Simulation summary

DFT (PBEsol) gives barium strontium oxide (Ba3SrO4) (space group Cmmm) a θD from elastic constants of 323.8 K.

DFT (r2SCAN) gives Cr2Co3Ni3 (space group Fmmm) a calculated band gap of 0.00 eV.